DFT results

We ran GGA-PBEsol on monoclinic Cd4HgS2TeSe2 in Cm and found that its energy of mixing from Cd4HgS2Se3 and Cd4HgS2Te3 in the Cm structure is 7.581 meV/atom.